{"compound": "AgPbLaTeO6", "space_group": "F-43m", "method": "HSE06@PBE", "computed min. direct gap [eV]": 2.655}